First-principles data

Compound  Space group  Functional  Onset of strong absorption (10 per μm) [eV]  Reflectance at 589 nm [%]  Refractive index at 589 nm  Extinction coefficient at 589 nm  Refractive index at 193 nm  Extinction coefficient at 193 nm
GaAgP₂Se₄S₂  C2  LDA  2.164  34.01  3.757  0.380  2.089  2.220
InYBi₂O₆  Pc  HSE06  4.465  15.22  2.279  0.000  2.420  1.424